Calculated properties

PBEsol run on NiCoGeSi (P2₁/m, #11), (010)-oriented surface, 9.7 Å slab finished: average distance from each atom to its closest neighbor = 2.252 Å, separation of the film's two opposite outermost atomic planes = 8.163 Å, closest atom–atom distance = 2.196 Å
PBE+D3(BJ) run on trigonal Se, antimony on a lattice site, 1 out of 27 (remark: doubtful) finished: substitution energy = -0.1 eV
PET-OMat-S (machine-learned potential) run on L12 Cu₃Al finished: V/N = 12 Å³ per atom
PBE+D3(BJ) run on Mo₂WS₆ (Cm, #8) finished: lattice parameter a = 5.466 Å, cell parameter along the b axis = 9.467 Å, c lattice constant = 6.279 Å, theoretical density = 6.067 g cm⁻³, average distance from each atom to its closest neighbor = 2.401 Å, ∠(a, c) of the conventional cell = 106.9 degrees
PBE run on AlAg, thin (112̄0)-oriented layer, approximately 9 Å thick, with In on the outermost Al sites (remark: doubtful) finished: density of electronic states g(E) within roughly 0.2 eV on either side of the Fermi level = 0.266 states/eV per atom
r2SCAN run on fcc Sn, (110)-oriented surface, 5.1 Å slab finished: E_surf = 0.3 J/m²; vs experiment: Sn (I41/amd): mean surface energy = 0.685 J/m² (solid-vapour, at the melting point)
rev-vdW-DF2 run on 3R-MoTe2 (R3m), Fe substituting for Mo, 8.33% Fe finished: computed occupied-unoccupied gap = 0.000 eV
PBE run on CaPd5 (P6/mmm), under +1.6% of biaxial strain in the (0001) plane finished: density of electronic states g(E) within roughly 0.4 eV on either side of the Fermi level = 0.833 states/eV per atom
optB88-vdW run on ScSbSe2Te (R3m), sheet, 1 layer (remark: doubtful) finished: conduction band minimum below the vacuum level = 5.2 eV
SevenNet-0+D3(BJ) (machine-learned potential) run on ScInAlN3 (P3m1), (11-20) surface, 6.2 Å film finished: E_surf = 2.0 J/m²
PBEsol run on Ag3Cd (P63/mmc), neutral Cd vacancy, 24-atom cell (remark: doubtful) finished: density of electronic states g(E) within roughly 0.4 eV on either side of the Fermi level = 0.306 states/eV per atom
SevenNet-l3i5 (machine-learned potential) run on cubic Ag₂O (Pn3̄m, #224), phosphorus replacing oxygen, 1 out of 8 finished: substitution energy = 1.3 eV
HSE06@PBE run on GeSb₂Se₄ (R3m, #160) (remark: doubtful: the step to a band edge, which was taken from another method's bands, may not hold here) finished: computed largest Eg near the Fermi energy = 0.361 eV, computed occupied-unoccupied gap = 0.361 eV
PBEsol run on MgZnSe2 (P3m1) finished: lattice parameter a = 4.086 Å, c lattice constant = 6.711 Å, theoretical density = 4.238 g cm⁻³, average distance from each atom to its closest neighbor = 2.475 Å, mean interatomic distance between selenium and its 4 nearest neighbouring atoms = 2.508 Å
optB88-vdW run on ZrTi4N5 (Immm), (001) surface, 7.6 Å film finished: work function = 3.4 eV
PBE run on fluorite-type PtGa2 (Fm-3m) (remark: doubtful) finished: density of electronic states g(E) within roughly 0.4 eV on either side of the Fermi level = 0.394 states/eV per atom
LDA run on Al₂InYO₆ (R32, #155) finished: V/N = 10 Å³ per atom
PBE run on zinc-blende AlN, (110)-oriented surface, 7.8 Å slab finished: computed E_gap = 2.3 eV; vs experiment: bulk AlN (zincblende, F-43m): band gap = 5.4 eV (0 K)
LDA run on Ag₃V (Pm3̄m, #221) (remark: doubtful: it includes the strain energy of another functional's geometry) finished: E_form = 0.4 eV per atom
PBE0@PBE run on InI (Cmcm, #63), two-dimensional structure, 3 ML finished: computed E_gap = 2.6 eV
r2SCAN run on NbTaC (P3m1, #156), (112̄0)-oriented surface, 7.8 Å slab finished: E_surf = 3.4 J/m²
PBEsol run on In₂NAs (R3m, #160) finished: lattice parameter a = 3.861 Å, c lattice constant = 19.78 Å
HSE06 run on Ti₃ZrO₈ (C222, #21) finished: computed E_gap = 3.7 eV
r2SCAN+D3(BJ) run on GaLiSe₂ (R3m, #160), (112̄0)-oriented surface, 8.1 Å slab finished: ionisation energy = 6.0 eV
LDA (VWN) run on V₅B₂Pb (I4/mcm, #140) finished: density of electronic states g(E) within roughly 0.4 eV on either side of the Fermi level = 0.649 states/eV per atom
WC run on antifluorite Ir₂P, (111)-oriented surface, 16.1 Å slab finished: computed E_gap = 0.0 eV
rev-vdW-DF2 run on WSeS (P-3m1), neutral W vacancy (next to 6 S), 36-atom cell, from the pure elements (remark: doubtful: it includes the strain energy of another functional's geometry) finished: E_f = 5.7 eV
rigid-ion Morse (force field) run on TiZrCa₂O₆ (C2/m, #12) finished: arithmetic mean of the Voigt and Reuss shear moduli = 91.15 GPa, VRH-averaged elastic modulus E = 234.7 GPa, max. Γ phonon freq. (computed cell) = 903.7 cm^-1, isotropic Poisson ratio (VRH) = 0.288, speed of sound (longitudinal, polycrystalline) = 8.451 km/s, polycrystalline shear wave velocity = 4.615 km/s
PBEsol run on TiMo2NiGe8 (Pm) finished: density of electronic states g(E) within roughly 0.4 eV on either side of the Fermi level = 0.351 states/eV per atom
LDA run on CsAg4Se3 (P4/mmm) finished: lattice parameter a = 4.240 Å, c lattice constant = 10.33 Å
PET-MAD-S 1.6 (machine-learned potential) run on AlInSb₂ (R3m, #160), (112̄0)-oriented surface, 9.1 Å slab finished: E_surf = 0.5 J/m²
LDA run on β-AlLi (Fd3̄m, #227), copper replacing lithium, 1 out of 16 finished: density of electronic states g(E) within roughly 0.4 eV on either side of the Fermi level = 0.179 states/eV per atom